Simulation summary

* reaction HI* → H* + I* on Ru(0001) precovered with 1.9 (EtCp) per nm², 1.59 nm² cell: harmonic transition-state theory on rev-vdW-DF2 (remark: this method missed its lab check on clean surfaces' barriers; any barrier to entering the layer is left out) log10 γ (reaction probability per gas-phase collision with the surface, no blocking by the layer, 300 °C) 0.0